Simulation summary

Within transition-state theory on HSE06-D3(BJ)//r2SCAN+rVV10, the reaction NH2* + FC6H4NH2 → C6H5FN* + NH3 on amorphous Si3N4 with 4.3 NH2 and 4.3 NH per nm² (1.16 nm² cell, gas at 10 Pa) (remark: r2SCAN+rVV10 missed its lab check on sticking probabilities; its edge-sharing tetrahedra may be unusually reactive; one patch of a glass that a learned potential made; the adsorbed and transition states count from slightly different forms of the surface; the slab has a lower form; with estimated vibrations) is found to have a Arrhenius activation energy of the reaction from the adsorbed state (250 °C) of 1.76 eV and a log10 of the rate constant of the reaction from the adsorbed state in s⁻¹ (250 °C) of -5.1. Within transition-state theory on optB88-vdW//r2SCAN+rVV10, the reaction Ru(EtCp)2 → C14H17Ru* + H* (by C-H scission; Ru(EtCp)2 = bis(ethylcyclopentadienyl)ruthenium) at a full inhibitor layer of iodoethane (bound by EtI → C2H5* + I*; 2.7 per nm²) on clean copper (111) surface (1.48 nm² cell, gas at 10 Pa) (remark: not checked against measurements; with estimated vibrations) is found to have a Arrhenius activation energy of the reaction from the adsorbed state (250 °C) of 1.76 eV, a log10 of the rate constant of the reaction from the adsorbed state in s⁻¹ (250 °C) of -3.1, a log10 of the reverse rate constant in s⁻¹ (250 °C) of 10.2 and a log10 of the reaction probability per collision (250 °C) of -14.0. The reaction OH* + Hacac → acac* + H2O (Hacac = acetylacetone (enol)) on amorphous SiO2 with 4.1 OH per nm² (1.45 nm² cell, gas at 10 Pa) was studied in transition-state theory on optB88-vdW//r2SCAN+rVV10 (remark: r2SCAN+rVV10 missed its lab check on sticking probabilities; a higher saddle may lie on the way; one patch of a glass that a learned potential made; the slab has a lower form), where its Arrhenius activation energy of the reaction from the adsorbed state (250 °C) equals 1.48 eV, its log10 of the rate constant of the reaction from the adsorbed state in s⁻¹ (250 °C) equals -2.5, its log10 of the reverse rate constant in s⁻¹ (250 °C) equals 9.6 and its log10 of the reaction probability per collision (250 °C) equals -8.8. Within transition-state theory on r2SCAN+rVV10, the reaction Ti(NMe2)4 → C8H23N4Ti* + H* (by C-H scission; Ti(NMe2)4 = tetrakis(dimethylamido)titanium) at a full inhibitor layer of acetic acid (bound by AcOH → C2H3O2* + ½ H2; 7.6 per nm²), less one molecule per cell, on clean ruthenium (0001) surface (1.57 nm² cell, gas at 10 Pa) (remark: not checked against measurements; with estimated vibrations) is found to have a Arrhenius activation energy of the reaction from the adsorbed state (250 °C) of 1.00 eV, a log10 of the prefactor of the reaction from the adsorbed state in s⁻¹ (250 °C) of 8.1, a log10 of the rate constant of the reaction from the adsorbed state in s⁻¹ (250 °C) of -1.5 and a log10 of the reaction probability per collision (250 °C) of -15.8.